Formula & Space group & Functional & Result \\
\hline
Au$_{2}$La$_{5}$ & C2/c, no. 15 & DFT (r2SCAN) & states at the Fermi level per eV per atom of its element (La 5d) 1.04; states at the Fermi level per eV per atom of its element (La 4f) 0.12; states at the Fermi level per eV per atom of its element (Au 5d) 0.070 \\
lithiowodginite (LiO$_{8}$Ta$_{3}$) & - & DFT (r2SCAN) & electrons per atom (filled shells, Ta 5d) 2.3; band centre from the valence band top (filled shells, Ta 5d) -3.59 eV; electrons per atom (filled shells, O 2p) 4.9; band centre from the valence band top (filled shells, O 2p) -2.24 eV \\
AgRb$_{3}$S$_{2}$ & Ibam, no. 72 & r2SCAN+rVV10 & mean Bader basin volume (Rb) 29.8 Å³; mean Bader basin volume (Ag) 35.8 Å³; mean Bader basin volume (S) 38.9 Å³ \\
Cl$_{4}$F$_{2}$Ga$_{2}$Hf & C2/m, no. 12 & hybrid DFT (HSE06) & theoretical band gap 4.25 eV \\